Calculated properties

When Cu migration along the N-terminated Rh(111)/TiN(111) coincidence interface (matched at 16:13 surface cells, rotated by 13.9°, TiN strained by -0.4% and -0.4%) is calculated with PBEsol (remark: the same calculation in r2SCAN missed its lab check; an idealized interface), the migration energy of the substitutional copper–rhodium vacancy complex along [-101] is 1.88 eV and the migration energy of the substitutional copper–rhodium vacancy complex along [1-21] is 1.88 eV.